Simulation summary

amorphous mixed oxide of indium, gallium and zinc in the atomic proportions 1:2:1, Ga atom (bonded to 4 O at 1.81 to 1.88 Å) (the highest in coupling of 3 such), quenched structure 6, no defects by LAK on r²SCAN geometries (remark: such values missed their lab check; a learned potential made the glass) => C_Q (e²qQ/h) of ⁷¹Ga 20.8 MHz
one-layer-thick 2D WS$_2$, one impact of a neutral 25 eV H atom, at normal incidence, lateral offsets 0.49 Å from S at the top and 1.42 Å from W 1.6 Å down from the top, surface at 0 K by r²SCAN molecular dynamics (remark: not checked against measurements; the pseudopotentials make the closest collision's repulsion too low; one trajectory, not a mean) => kinetic energy of the scattered H 14.15 eV, E$_{out}$/E$_{in}$ for reflected H 56.6 %, H reflection angle (from the surface normal) 61 degrees, scattering angle of reflected H relative to the incident direction 119 degrees